First-principles data

In₇AlAs₈ (space group Pmm2) by GGA-PBE (remark: doubtful: it includes the strain energy of another functional's geometry) => formation energy -0.26 eV/atom
B1 TaC by r²SCAN (remark: doubtful: it includes the strain energy of another functional's geometry) => formation energy -0.73 eV/atom [lab value: formation enthalpy -144.8 kJ/mol (rock-salt, 298 K)]
K₅Sr₂P₃ (space group Fmmm) by LDA => formation energy -0.62 eV/atom
Ti3MoSi8 (space group Amm2) by SCAN (remark: doubtful: it includes the strain energy of another functional's geometry) => formation energy -0.41 eV/atom
Hf₃PtSi₄ (space group Pm) by PET-OMat-S (machine-learned potential) => formation energy -0.62 eV/atom
NbFe₆Pb₆ (space group P6/mmm) by GGA-PBE (remark: doubtful: it includes the strain energy of another functional's geometry) => formation energy 0.45 eV/atom
CoRuAl2 (space group P4/mmm) by r²SCAN => formation energy -0.64 eV/atom
RuCo₃ (space group Cmmm) by RPBE => formation energy 0.15 eV/atom
ZrSi₃C₂Ge₂ (space group P3m1) by PET-MAD-S 1.6 (machine-learned potential) => formation energy 0.07 eV/atom
Fe₂Co₃Ni₃ (space group Pmmm) by PET-OMat-S (machine-learned potential) => formation energy -0.05 eV/atom
KYVO₄ (space group Pbcm) by PBE+U => formation energy -2.97 eV/atom
Zn₃HgS₄ (space group P3m1) by r²SCAN => formation energy -0.76 eV/atom
Si₃P₄ (space group P6₃/m) by LDA (remark: doubtful: it includes the strain energy of another functional's geometry) => formation energy 0.09 eV/atom
Mn₅FeGe₂ (space group Amm2) by r2SCAN+rVV10 (remark: doubtful: it includes the strain energy of another functional's geometry) => formation energy -0.09 eV/atom
Pd₄GeSi₃ (space group Pm) by LDA (remark: doubtful: it includes the strain energy of another functional's geometry) => formation energy -0.60 eV/atom
NaKH2S2 (space group Pccm) by PET-OMat-S (machine-learned potential) (remark: doubtful: it relaxed to a cell whose proportions differ from the given one's by over 8%) => formation energy -0.74 eV/atom
In₂PAs (space group R3m) by PBE+D3 => formation energy -0.25 eV/atom
ZrNb₂N₃ (space group P6̄2m) by optB88-vdW (remark: doubtful: it includes the strain energy of another functional's geometry) => formation energy -1.58 eV/atom
CdHgSTe (space group R3m) by TPSS => formation energy -0.25 eV/atom
Sn2VSe3Te3 (space group P3m1) by GGA-PBE (remark: doubtful: it includes the strain energy of another functional's geometry) => formation energy -0.22 eV/atom
Fe₂Pt (space group R32) by r2SCAN+rVV10 (remark: doubtful: it includes the strain energy of another functional's geometry) => formation energy -0.10 eV/atom
PbAl₂ZrSe₆ (space group I4̄2m) by LDA (remark: doubtful: it includes the strain energy of another functional's geometry) => formation energy -0.61 eV/atom
L12 Ni₃Si by PET-OMat-S (machine-learned potential) => formation energy -0.45 eV/atom [lab value: formation enthalpy -149.1 kJ/mol (298 K)]
Ga₄AlP₅ (space group I4̄) by GGA-PBE => formation energy -0.46 eV/atom
InGaS₂ (space group P6̄m2) by vdW-DF-cx => formation energy -0.74 eV/atom
LaLiO₂ (space group P3m1) by RPBE (remark: doubtful: it includes the strain energy of another functional's geometry) => formation energy -2.56 eV/atom
Nb₄O₅S₅ (space group P1̄) by GGA-PBE => formation energy -1.57 eV/atom
RuCuAl₂ (space group P4/mmm) by GGA-PBE (remark: doubtful: it includes the strain energy of another functional's geometry) => formation energy -0.48 eV/atom
YScIn₂N₄ (space group I4/mmm) by SevenNet-l3i5 (machine-learned potential) => formation energy -0.74 eV/atom
MgHg₂BeS₄ (space group P3m1) by MACE-MPA-0+D3(BJ) (machine-learned potential) => formation energy -0.65 eV/atom
LaScAl2O6 (space group I-42m) by GGA-PBE (remark: doubtful: it includes the strain energy of another functional's geometry) => formation energy -3.15 eV/atom
HgSnS2 (space group P-6m2) by PET-OMAD-S (machine-learned potential) (remark: doubtful: it includes the strain energy of another functional's geometry) => formation energy -0.11 eV/atom